Relaxed structures from a DFT study of Ag on Ge's site at the 90° Shockley partial in Ge (Fd-3m)

They can include metastable forms and reference structures, such as a clean host or a free molecule. Learned potentials proposed many of the starting structures, and made any amorphous part.

The defect in the dipole's cell (AgGe575, charge +1), relaxed in r2SCAN:
576
Lattice="19.6666 -19.7399 -0.006 21.9507 19.7399 -0.0039 0 0 16.0607" pbc="T T T"
Ge 17.183 -13.553 0.047
Ge 24.102 -13.556 0.042
Ge 19.494 -12.734 0.038
Ge 26.37 -12.689 0.032
Ge 12.455 -10.274 0.034
Ge 19.461 -10.27 -0.005
Ge 14.793 -9.442 -0.001
Ge 32.079 6.056 0.041
Ge 34.409 6.961 0.047
Ge 27.419 9.459 0.002
Ge 22.749 10.283 -0.003
Ge 29.755 10.3 0.031
Ge 15.832 12.703 0.028
Ge 22.712 12.748 0.037
Ge 18.1 13.569 0.036
Ge 25.024 13.569 0.048
Ge 21.931 -16.852 0.1
Ge 17.288 -16.016 0.087
Ge 7.799 -6.936 0.055
Ge 10.131 -6.034 0.05
Ge 10.119 -3.512 0.073
Ge 33.2 -3.045 0.063
Ge 5.274 -2.866 0.115
Ge 36.933 2.883 0.097
Ge 9.039 3.031 0.119
Ge 32.083 3.533 0.056
Ge 4.537 3.728 0.104
Ge 17.993 16.025 0.089
Ge 24.917 16.033 0.092
Ge 20.266 16.866 0.097
Ge 39.62 -0.41 0.181
Ge 2.577 0.424 0.2
Ge 37.264 0.42 0.236
Ge 4.932 -0.405 0.27
Ge 32.778 -0.663 0.416
Ge 9.482 0.653 0.551
Ge 30.509 -0.572 1.423
Ge 11.861 0.669 1.496
Ge 29.912 -2.955 1.827
Ge 16.452 -0.409 1.768
Ge 18.815 0.414 1.834
Ge 29.773 -10.224 1.939
Ge 32.076 -7.08 1.932
Ge 25.232 -6.981 1.944
Ge 20.664 -6.163 1.947
Ge 27.534 -6.169 1.919
Ge 20.779 -3.697 1.906
Ge 27.611 -3.721 1.881
Ge 13.73 -3.621 1.902
Ge 16.133 -2.859 1.897
Ge 23.116 -2.862 1.901
Ge 23.473 -0.414 1.866
Ge 25.887 0.386 1.862
Ge 19.11 2.868 1.894
Ge 26.134 2.854 1.924
Ge 12.309 3.05 1.869
Ge 21.445 3.705 1.908
Ge 14.622 3.756 1.881
Ge 14.683 6.198 1.923
Ge 21.553 6.17 1.947
Ge 16.984 6.998 1.945
Ge 10.12 7.1 1.942
Ge 12.428 10.24 1.945
Ge 15.994 -12.739 2.047
Ge 22.953 -12.731 2.043
Ge 15.97 -10.263 2.011
Ge 22.915 -10.272 1.997
Ge 18.299 -9.451 1.997
Ge 11.292 -9.41 2.042
Ge 25.208 -9.43 1.984
Ge 18.334 -6.982 1.955
Ge 11.305 -6.902 2.045
Ge 34.35 -6.243 2.037
Ge 13.664 -6.107 1.961
Ge 28.54 3.611 1.952
Ge 28.564 6.116 1.964
Ge 30.915 6.936 2.039
Ge 23.884 6.993 1.959
Ge 17.003 9.445 1.984
Ge 30.924 9.444 2.037
Ge 23.914 9.462 1.998
Ge 19.294 10.285 1.995
Ge 26.241 10.282 2.011
Ge 19.252 12.744 2.038
Ge 26.215 12.758 2.05
Ge 18.472 -16.844 2.106
Ge 20.767 -16.017 2.1
Ge 13.67 -13.576 2.064
Ge 20.657 -13.558 2.053
Ge 6.588 -6.14 2.068
Ge 34.282 -3.809 2.092
Ge 6.507 -3.663 2.108
Ge 36.507 -2.882 2.101
Ge 8.827 -2.763 2.12
Ge 33.375 2.796 2.1
Ge 5.685 2.898 2.122
Ge 35.697 3.684 2.087
Ge 7.909 3.826 2.115
Ge 7.847 6.258 2.051
Ge 21.546 13.572 2.05
Ge 21.432 16.032 2.096
Ge 23.726 16.859 2.108
Ge 1.461 -0.414 2.201
Ge 40.728 0.429 2.187
Ge 36.151 -0.428 2.269
Ge 6.046 0.445 2.301
Ge 33.759 0.337 2.397
Ge 8.427 -0.321 2.489
Ag 29.283 0.347 3.44
Ge 12.929 -0.308 3.577
Ge 15.328 0.427 3.75
Ge 19.938 -0.417 3.844
Ge 22.297 0.421 3.85
Ge 28.625 -9.447 3.949
Ge 28.62 -7.025 3.931
Ge 30.928 -6.306 3.926
Ge 30.901 -3.896 3.867
Ge 17.285 -3.689 3.91
Ge 24.187 -3.731 3.913
Ge 19.645 -2.872 3.909
Ge 26.492 -2.932 3.895
Ge 12.559 -2.758 3.902
Ge 26.96 -0.539 3.9
Ge 29.78 2.776 3.947
Ge 15.675 2.874 3.88
Ge 22.584 2.879 3.909
Ge 17.995 3.695 3.904
Ge 24.947 3.697 3.913
Ge 11.259 3.932 3.901
Ge 18.099 6.157 3.947
Ge 11.262 6.335 3.937
Ge 13.578 7.035 3.934
Ge 26.369 -12.691 4.048
Ge 19.452 -10.278 4.011
Ge 26.333 -10.255 3.997
Ge 12.47 -10.249 4.05
Ge 21.763 -9.46 4.001
Ge 14.804 -9.428 4.015
Ge 21.789 -7.001 3.96
Ge 14.83 -6.947 3.973
Ge 17.181 -6.156 3.959
Ge 24.097 -6.18 3.952
Ge 25.043 6.168 3.959
Ge 20.409 6.993 3.958
Ge 27.395 6.971 3.97
Ge 13.578 9.457 3.951
Ge 20.439 9.457 3.997
Ge 27.42 9.46 4.012
Ge 15.869 10.265 3.995
Ge 22.75 10.283 4.009
Ge 29.757 10.297 4.046
Ge 15.832 12.701 4.041
Ge 21.931 -16.853 4.116
Ge 17.279 -16.02 4.105
Ge 17.176 -13.556 4.063
Ge 24.1 -13.557 4.058
Ge 19.489 -12.741 4.055
Ge 7.801 -6.938 4.07
Ge 10.132 -6.035 4.066
Ge 10.12 -3.512 4.088
Ge 33.119 -2.996 4.096
Ge 5.276 -2.865 4.13
Ge 36.919 2.885 4.115
Ge 9.039 3.031 4.134
Ge 32.13 3.616 4.075
Ge 4.537 3.727 4.119
Ge 32.113 6.114 4.057
Ge 34.432 6.997 4.062
Ge 22.713 12.748 4.051
Ge 18.1 13.569 4.05
Ge 25.025 13.569 4.062
Ge 17.992 16.025 4.1
Ge 24.918 16.034 4.107
Ge 20.265 16.866 4.112
Ge 39.609 -0.411 4.201
Ge 2.578 0.424 4.215
Ge 4.934 -0.405 4.285
Ge 37.25 0.422 4.259
Ge 32.583 -0.606 4.43
Ge 9.485 0.653 4.567
Ge 11.863 0.668 5.511
Ge 30.175 -0.623 5.552
Ge 16.451 -0.409 5.782
Ge 18.814 0.413 5.846
Ge 25.731 0.4 5.799
Ge 32.077 -7.084 5.936
Ge 27.516 -6.217 5.949
Ge 27.556 -3.784 5.908
Ge 20.767 -3.702 5.925
Ge 13.73 -3.622 5.918
Ge 29.853 -3.039 5.879
Ge 16.133 -2.859 5.912
Ge 23.097 -2.868 5.916
Ge 23.378 -0.412 5.868
Ge 19.109 2.866 5.908
Ge 26.109 2.858 5.903
Ge 12.31 3.049 5.883
Ge 21.443 3.705 5.918
Ge 28.512 3.66 5.883
Ge 14.623 3.755 5.896
Ge 14.683 6.197 5.937
Ge 15.967 -10.266 6.028
Ge 22.908 -10.282 6.014
Ge 29.773 -10.225 5.954
Ge 18.296 -9.454 6.015
Ge 25.199 -9.447 6.005
Ge 18.329 -6.986 5.973
Ge 25.214 -7.004 5.966
Ge 20.658 -6.167 5.964
Ge 34.345 -6.233 6.038
Ge 13.663 -6.107 5.977
Ge 28.55 6.145 5.983
Ge 21.553 6.17 5.96
Ge 16.984 6.997 5.959
Ge 23.883 6.994 5.969
Ge 10.12 7.099 5.957
Ge 17.003 9.444 5.997
Ge 23.914 9.463 6.012
Ge 12.429 10.237 5.955
Ge 19.294 10.285 6.009
Ge 26.241 10.283 6.024
Ge 18.47 -16.846 6.12
Ge 20.764 -16.021 6.115
Ge 13.667 -13.574 6.08
Ge 20.654 -13.563 6.069
Ge 15.993 -12.741 6.067
Ge 22.949 -12.739 6.06
Ge 11.291 -9.41 6.06
Ge 11.304 -6.901 6.063
Ge 6.589 -6.14 6.084
Ge 34.27 -3.794 6.089
Ge 6.508 -3.664 6.123
Ge 36.501 -2.884 6.106
Ge 8.828 -2.763 6.135
Ge 33.369 2.811 6.113
Ge 5.686 2.898 6.138
Ge 35.696 3.687 6.115
Ge 7.91 3.825 6.131
Ge 7.848 6.257 6.067
Ge 30.91 6.938 6.054
Ge 30.922 9.447 6.058
Ge 19.252 12.744 6.051
Ge 26.216 12.759 6.063
Ge 21.546 13.571 6.064
Ge 21.433 16.031 6.11
Ge 23.727 16.859 6.122
Ge 1.461 -0.415 6.215
Ge 40.727 0.428 6.2
Ge 36.086 -0.438 6.258
Ge 6.048 0.445 6.316
Ge 33.662 0.338 6.408
Ge 8.428 -0.321 6.504
Ge 12.93 -0.308 7.593
Ge 29.185 0.349 7.633
Ge 26.813 -0.415 7.806
Ge 15.329 0.427 7.766
Ge 30.941 -6.329 7.938
Ge 30.935 -3.923 7.901
Ge 17.278 -3.695 7.928
Ge 24.204 -3.695 7.929
Ge 19.636 -2.875 7.928
Ge 26.518 -2.872 7.905
Ge 12.559 -2.757 7.918
Ge 19.918 -0.418 7.869
Ge 22.265 0.427 7.875
Ge 29.626 2.798 7.912
Ge 15.675 2.874 7.896
Ge 22.576 2.882 7.922
Ge 17.995 3.694 7.918
Ge 24.943 3.699 7.913
Ge 11.261 3.932 7.916
Ge 13.579 7.035 7.949
Ge 19.456 -10.275 8.028
Ge 26.335 -10.26 8.016
Ge 21.767 -9.451 8.017
Ge 28.629 -9.456 7.97
Ge 14.791 -9.444 8.031
Ge 14.821 -6.959 7.99
Ge 21.796 -6.99 7.977
Ge 28.628 -7.038 7.955
Ge 17.173 -6.163 7.975
Ge 24.104 -6.155 7.968
Ge 18.099 6.154 7.96
Ge 25.039 6.172 7.972
Ge 11.263 6.334 7.952
Ge 20.409 6.992 7.971
Ge 27.385 6.989 7.99
Ge 13.578 9.457 7.963
Ge 20.439 9.456 8.011
Ge 27.415 9.472 8.032
Ge 15.869 10.268 8.005
Ge 22.75 10.282 8.023
Ge 15.829 12.707 8.046
Ge 21.931 -16.854 8.131
Ge 17.283 -16.02 8.121
Ge 17.179 -13.556 8.079
Ge 24.101 -13.56 8.074
Ge 19.491 -12.738 8.071
Ge 26.369 -12.694 8.065
Ge 12.453 -10.275 8.066
Ge 7.8 -6.935 8.088
Ge 10.131 -6.033 8.083
Ge 10.12 -3.511 8.105
Ge 33.154 -3.012 8.121
Ge 5.276 -2.866 8.144
Ge 36.925 2.884 8.128
Ge 32.076 3.535 8.093
Ge 4.537 3.726 8.134
Ge 32.072 6.06 8.075
Ge 34.405 6.96 8.079
Ge 29.754 10.302 8.064
Ge 22.714 12.747 8.065
Ge 18.099 13.57 8.062
Ge 25.025 13.569 8.076
Ge 17.99 16.026 8.111
Ge 24.92 16.033 8.12
Ge 20.263 16.865 8.121
Ge 39.59 -0.414 8.199
Ge 2.58 0.423 8.228
Ge 37.219 0.416 8.248
Ge 9.041 3.03 8.15
Ge 4.935 -0.406 8.299
Ge 32.693 -0.63 8.533
Ge 9.486 0.652 8.583
Ge 30.331 -0.659 9.498
Ge 11.865 0.668 9.528
Ge 16.446 -0.411 9.803
Ge 25.728 0.428 9.841
Ge 20.768 -3.7 9.94
Ge 27.577 -3.748 9.915
Ge 13.728 -3.624 9.934
Ge 29.888 -3.038 9.885
Ge 16.129 -2.86 9.929
Ge 23.097 -2.859 9.933
Ge 23.379 -0.404 9.88
Ge 18.804 0.415 9.87
Ge 19.106 2.868 9.925
Ge 26.073 2.878 9.931
Ge 12.311 3.049 9.899
Ge 21.441 3.708 9.935
Ge 28.472 3.653 9.937
Ge 14.625 3.755 9.912
Ge 15.966 -10.268 10.043
Ge 22.913 -10.276 10.029
Ge 29.776 -10.231 9.973
Ge 18.295 -9.453 10.03
Ge 25.204 -9.437 10.018
Ge 32.086 -7.09 9.957
Ge 18.329 -6.987 9.988
Ge 25.224 -6.99 9.977
Ge 20.657 -6.164 9.979
Ge 27.525 -6.189 9.954
Ge 13.66 -6.11 9.993
Ge 28.542 6.138 9.993
Ge 14.683 6.197 9.952
Ge 21.55 6.172 9.976
Ge 16.986 6.995 9.971
Ge 23.88 6.994 9.985
Ge 10.122 7.095 9.974
Ge 17.004 9.442 10.006
Ge 23.912 9.463 10.027
Ge 12.432 10.233 9.972
Ge 19.295 10.283 10.023
Ge 26.238 10.289 10.043
Ge 18.474 -16.845 10.134
Ge 20.767 -16.019 10.13
Ge 13.666 -13.581 10.095
Ge 20.658 -13.56 10.084
Ge 15.99 -12.742 10.081
Ge 22.952 -12.734 10.075
Ge 11.287 -9.415 10.075
Ge 11.302 -6.906 10.078
Ge 34.358 -6.247 10.058
Ge 6.587 -6.138 10.1
Ge 34.294 -3.814 10.112
Ge 6.506 -3.663 10.139
Ge 36.516 -2.884 10.127
Ge 33.376 2.786 10.133
Ge 35.697 3.683 10.124
Ge 7.909 3.823 10.146
Ge 7.849 6.255 10.083
Ge 30.902 6.93 10.072
Ge 30.919 9.44 10.073
Ge 19.253 12.742 10.064
Ge 26.213 12.763 10.081
Ge 21.546 13.57 10.077
Ge 21.435 16.029 10.121
Ge 23.727 16.858 10.133
Ge 8.826 -2.763 10.151
Ge 1.456 -0.417 10.221
Ge 40.721 0.427 10.201
Ge 5.686 2.897 10.152
Ge 36.146 -0.43 10.299
Ge 6.046 0.444 10.331
Ge 8.427 -0.321 10.519
Ge 33.766 0.338 10.466
Ge 12.931 -0.308 11.612
Ge 29.267 0.331 11.573
Ge 26.876 -0.413 11.802
Ge 15.33 0.428 11.788
Ge 30.951 -3.923 11.913
Ge 17.28 -3.695 11.943
Ge 24.218 -3.685 11.94
Ge 19.638 -2.873 11.944
Ge 26.536 -2.862 11.917
Ge 12.558 -2.757 11.933
Ge 19.926 -0.417 11.885
Ge 22.276 0.429 11.897
Ge 29.646 2.779 11.926
Ge 15.677 2.875 11.913
Ge 22.57 2.885 11.943
Ge 17.997 3.696 11.938
Ge 24.928 3.708 11.948
Ge 11.26 3.93 11.932
Ge 19.46 -10.271 12.042
Ge 26.337 -10.256 12.029
Ge 14.791 -9.444 12.046
Ge 21.77 -9.446 12.031
Ge 28.628 -9.447 11.981
Ge 14.822 -6.96 12.004
Ge 21.803 -6.984 11.99
Ge 28.628 -7.027 11.963
Ge 30.943 -6.325 11.953
Ge 17.174 -6.162 11.99
Ge 24.113 -6.146 11.98
Ge 18.098 6.158 11.978
Ge 25.034 6.176 11.991
Ge 11.264 6.332 11.969
Ge 13.579 7.034 11.966
Ge 20.41 6.992 11.991
Ge 27.384 6.982 12.006
Ge 13.581 9.456 11.981
Ge 20.438 9.455 12.029
Ge 27.414 9.466 12.046
Ge 15.875 10.257 12.019
Ge 22.749 10.279 12.042
Ge 21.932 -16.854 12.145
Ge 17.286 -16.015 12.133
Ge 17.182 -13.553 12.093
Ge 24.102 -13.559 12.088
Ge 19.493 -12.734 12.084
Ge 26.37 -12.691 12.078
Ge 12.453 -10.277 12.08
Ge 7.799 -6.937 12.102
Ge 10.13 -6.035 12.097
Ge 10.119 -3.513 12.12
Ge 33.173 -3.024 12.133
Ge 36.931 2.884 12.143
Ge 32.088 3.533 12.106
Ge 4.537 3.727 12.149
Ge 32.074 6.056 12.09
Ge 34.406 6.959 12.094
Ge 29.753 10.299 12.079
Ge 15.842 12.689 12.06
Ge 22.712 12.745 12.082
Ge 18.106 13.566 12.078
Ge 25.022 13.57 12.094
Ge 18.005 16.021 12.126
Ge 24.915 16.033 12.137
Ge 20.274 16.865 12.137
Ge 5.272 -2.866 12.16
Ge 39.625 -0.411 12.22
Ge 2.572 0.423 12.239
Ge 9.039 3.03 12.166
Ge 4.929 -0.406 12.312
Ge 37.278 0.423 12.274
Ge 32.723 -0.642 12.539
Ge 9.483 0.652 12.599
Ge 30.35 -0.653 13.477
Ge 11.861 0.668 13.543
Ge 16.456 -0.411 13.821
Ge 27.594 -3.74 13.928
Ge 13.73 -3.623 13.949
Ge 29.907 -3.029 13.896
Ge 16.132 -2.86 13.944
Ge 23.11 -2.856 13.946
Ge 23.417 -0.403 13.891
Ge 18.822 0.414 13.892
Ge 25.781 0.424 13.851
Ge 19.111 2.868 13.945
Ge 26.088 2.876 13.946
Ge 12.31 3.049 13.915
Ge 14.623 3.757 13.927
Ge 22.915 -10.273 14.042
Ge 29.775 -10.224 13.985
Ge 18.298 -9.45 14.044
Ge 25.206 -9.432 14.03
Ge 32.088 -7.088 13.972
Ge 18.333 -6.983 14.002
Ge 25.229 -6.985 13.991
Ge 20.663 -6.16 13.993
Ge 27.53 -6.181 13.966
Ge 13.661 -6.109 14.007
Ge 20.778 -3.696 13.952
Ge 28.487 3.644 13.952
Ge 21.446 3.704 13.962
Ge 28.548 6.129 14.004
Ge 14.683 6.198 13.97
Ge 21.552 6.169 13.996
Ge 16.984 6.999 13.991
Ge 23.884 6.989 14.011
Ge 10.121 7.099 13.988
Ge 17.003 9.446 14.029
Ge 23.913 9.459 14.047
Ge 12.432 10.235 13.988
Ge 19.294 10.285 14.041
Ge 18.477 -16.844 14.149
Ge 20.769 -16.016 14.144
Ge 13.67 -13.579 14.11
Ge 20.659 -13.558 14.098
Ge 15.994 -12.739 14.095
Ge 22.953 -12.731 14.088
Ge 15.969 -10.265 14.057
Ge 11.288 -9.415 14.089
Ge 11.303 -6.906 14.092
Ge 34.367 -6.264 14.065
Ge 6.586 -6.139 14.114
Ge 34.314 -3.839 14.114
Ge 36.525 -2.889 14.135
Ge 33.385 2.785 14.15
Ge 35.702 3.686 14.137
Ge 7.848 6.257 14.097
Ge 30.905 6.929 14.086
Ge 30.92 9.438 14.085
Ge 26.24 10.282 14.059
Ge 19.252 12.743 14.084
Ge 26.213 12.758 14.097
Ge 21.545 13.571 14.095
Ge 21.433 16.031 14.142
Ge 6.505 -3.664 14.154
Ge 8.825 -2.763 14.166
Ge 1.464 -0.415 14.244
Ge 40.734 0.43 14.227
Ge 5.685 2.898 14.167
Ge 7.908 3.825 14.161
Ge 23.725 16.859 14.153
Ge 36.177 -0.431 14.298
Ge 6.042 0.444 14.345
Ge 8.424 -0.322 14.534
Ge 33.815 0.34 14.45
Ge 12.928 -0.307 15.624
Ge 29.335 0.298 15.576
Ge 26.93 -0.415 15.824
Ge 15.327 0.427 15.798
Ge 30.96 -3.909 15.928
Ge 26.544 -2.859 15.93
Ge 12.558 -2.757 15.948
Ge 19.956 -0.419 15.907
Ge 22.325 0.42 15.922
Ge 29.651 2.762 15.944
Ge 15.674 2.875 15.927
Ge 11.259 3.932 15.947
Ge 26.337 -10.253 16.042
Ge 21.772 -9.445 16.044
Ge 28.628 -9.442 15.995
Ge 14.824 -6.957 16.018
Ge 21.805 -6.983 16.004
Ge 28.632 -7.02 15.977
Ge 30.946 -6.316 15.968
Ge 17.178 -6.16 16.004
Ge 24.115 -6.144 15.993
Ge 17.285 -3.692 15.957
Ge 24.226 -3.684 15.953
Ge 19.646 -2.872 15.957
Ge 22.592 2.878 15.965
Ge 17.994 3.696 15.952
Ge 24.96 3.685 15.982
Ge 18.098 6.157 15.993
Ge 25.046 6.16 16.014
Ge 11.263 6.335 15.983
Ge 13.578 7.038 15.982
Ge 20.409 6.993 16.006
Ge 27.395 6.969 16.024
Ge 13.578 9.46 15.999
Ge 20.438 9.457 16.044
Ge 15.87 10.267 16.043
